When the vacancy–W complex (Vac_O–W_Hf) in monoclinic HfO2 [P21/c] (charge -1, spin 3/2, on the O site with 3 Hf at a mean 2.08 Å, about C1 symmetry, nucleus: Hf with 7 O at 2.05 to 2.25 Å, 3.31 Å from the atom with the most spin) is calculated with PBEsol on HSE06 geometries (remark: hardly checked against measurements for such a metal; the isotropic part lacks core polarization), the A_iso(¹⁷⁷Hf) is 7.15 MHz and the ¹⁷⁷Hf dipolar HFC A_dip (A∥ = A_iso + 2A_dip) is -0.19 MHz.